HSE06 hybrid DFT gives CrPd2Zn (Fmmm) a density of states within about 0.4 eV of the Fermi energy of 0.296 states/eV per atom and a largest local spin magnetic moment μ_spin of 3.878 μ_B.

DFT (PBEsol) gives Ni3N (P6_322) (ε_biax = -1.2% in the (10-10) plane) (remark: without LO-TO splitting) an ω_max(Γ) of 647 cm-1.

rev-vdW-DF2 gives Co2Ni2GaHg3 (Fmmm) a magnetization M of 0.2 μ_B/atom.

r2SCAN+SOC gives tau-MnAl a density of states within about 0.2 eV of the Fermi energy of 0.511 states/eV per atom, a largest local spin magnetic moment μ_spin of 2.843 μ_B and a largest magnitude of the atomic orbital moment μL of 0.013 μ_B. Experiment gives MnAl (τ, P4/mmm) an ordered moment of 1.94 μB (for Mn).

MS1 predicts that ScHfIr2 (P4/mmm) has a density of states within about 0.2 eV of the Fermi energy of 0.421 states/eV per atom and an average band velocity magnitude at EF of 5.321 10⁵ m/s.

AM05 predicts that V4CN (P-3m1) (lattice fixed to that of Ta4CN) has a density of states within about 0.2 eV of the Fermi energy of 0.876 states/eV per atom.

DFT-LDA predicts that BaIr2Cu (Cm) has a density of states within about 0.4 eV of the Fermi energy of 0.849 states/eV per atom.

LAK predicts that Th2N2Se (P-3m1) has an atomic volume of 21 Å³/atom.

r2SCAN meta-GGA gives In3Ga2As2P3 (R3m) (remark: doubtful) a κL,c(300 K) of 13.91 W m-1 K-1.

r2SCAN meta-GGA predicts that Sr2Pd3O5 (Cmmm) has a volumetric mass density of 6.694 g/cm³, an average nearest-neighbour interatomic distance of 2.146 angstrom, an a of 4.052 angstrom, a unit cell dimension b of 20.41 angstrom, a c lattice constant of 3.446 angstrom and an average distance from the Pd site to its 4 nearest neighbors of 2.025 angstrom.

SCAN gives Ca3TaN3 (Cmcm) (remark: doubtful) an orientationally averaged effective hole mass (harmonic average) of 0.537 mₑ.

CHGNet 0.3.0+D3(BJ) (machine-learned potential) gives LaF2I (R-3m) (remark: without LO-TO splitting) an ω_max(Γ) of 321 cm-1.